Formula  Case  Theory  Remark  Initial-state part of the C 1s shift (relative to C bonded to H and 2 C in gaseous Hhfac) [eV]
fluorinated wurtzite ZnO(10-10) slab, 11.9 F per nm²  C atom (bonded to H and 2 C) of intact adsorbed hexafluoroacetylacetone (enol), coverage 0.75 per nm²  r2SCAN ΔSCF on r2SCAN+rVV10 geometries  not checked against measurements; the surface is metastable, as it has a lower form; at best metastable, as a reacted form is lower; a bond of the surface opens  1.17